Computed values

According to r²SCAN, a Ga atom (bonded to 5 O; 2.20 Å from the defect) at an O vacancy (charge +2; the missing O was bonded to 1 In, 1 Ga and 2 Zn; nearest metals Zn at 2.1 Å, Zn at 2.2 Å, Ga at 2.2 Å, In at 2.3 Å and Ga at 2.9 Å) in a-InGaZnO₄ obtained at a quenching rate of 3 K ps⁻¹ (remark: not checked against measurements; a learned potential made the glass; without the cell's charged background, about 0.2 eV higher per unit of positive charge; with the core hole its sign may differ) has an initial-state Ga 1s core-level binding energy shift relative to the Ga average in the defect-free film of 0.03 eV and a ΔE_B(Ga 1s, initial state) with respect to the same site in the defect-free cell of 0.09 eV.